Calculated properties

O vacancy in a-InGaZnO4, averaged over 4 sites with 2 In and 1 Ga around the O site | hybrid DFT (HSE06) (remark: a learned potential made the glass; not checked against measurements) | minimum activation energy for a single vacancy jump, charge state +2 0.57 eV
interstitial H in amorphous In-Ga-Zn-O with an In:Ga:Zn atomic ratio of 5:1:3, mean value over the sites | DD-PBE0 (remark: a learned potential made the glass; not checked against measurements; in r2SCAN it would probably ionise first at some sites; a larger cell would probably lower r2SCAN's barrier at some sites) | minimum one-step diffusion barrier for H hopping between metal neighbors in the -1 charge state 0.78 eV
interstitial H in amorphous In-Ga-Zn oxide (In:Ga:Zn = 1:1:4), mean over 4 sites with 1 In + 2 Zn around the hydroxyl's O | hybrid DFT (HSE06) (remark: a learned potential made the glass; not checked against measurements) | lowest single-hop barrier for proton transfer to another O, charge +1 0.51 eV
O vacancy in amorphous In–Ga–Zn–O with a cation ratio In:Ga:Zn of 3:1:1, avg. of 3 O sites, NN = 2 In + 1 Ga + 1 Zn | hybrid DFT (HSE06) (remark: a learned potential made the glass; not checked against measurements) | minimum activation energy for a single vacancy jump, charge state +2 0.89 eV
missing oxygen atom in amorphous In-Zn oxide with an In-to-Zn atomic ratio of 1:5, mean value over the sites | HISS (remark: a learned potential made the glass; not checked against measurements) | minimum activation energy for a single vacancy jump, charge state +2 0.66 eV
O vacancy with two H inside, in amorphous InZnO (cation ratio In:Zn = 1:3), mean value over the sites | HSE06 (relaxed in HSE06) (remark: a learned potential made the glass; not checked against measurements; in r2SCAN it would probably ionise first at some sites; a larger cell would probably lower r2SCAN's barrier at most sites) | lowest energy barrier for two metal-bonded hydrogen atoms to combine into H2 in a single hop (charge state 0) 1.29 eV
O vacancy in amorphous In–Ga–Zn–O with a cation ratio In:Ga:Zn of 5:1:6, mean value over the sites | DFT (r2SCAN) (remark: a learned potential made the glass; not checked against measurements) | minimum activation energy for a single vacancy jump, charge state +2 0.50 eV
an O vacancy holding two H in amorphous In-Ga oxide (In:Ga = 2:1), mean over sites | DFT (r2SCAN) (remark: a learned potential made the glass; not checked against measurements; only 4 of 8 sites gave a value; in r2SCAN it would probably ionise first at some sites) | lowest energy barrier for converting two metal-bonded hydrogen atoms into one metal-bonded hydrogen and a hydroxyl group in a single hop (charge state 0) 1.32 eV